Computed values

| formula | system | method | remark | barrier to permeation (highest point of the easiest path through the glass, relative to the free gas) [eV] | barrier to diffusion (highest point of the easiest path through the glass, relative to the lowest site) [eV] |
|---|---|---|---|---|---|
| densified vitreous SiO2 | one Ar atom, at one cell's bottleneck, in a ring of 10 Si and 10 O atoms, centred 1.99 Å from the nearest atom of the undisturbed glass, closest contact Ar to O 2.53 Å | r²SCAN on r²SCAN+rVV10 geometries | not checked against measurements; the glass is a bond-switching model | 2.60 | 2.31 |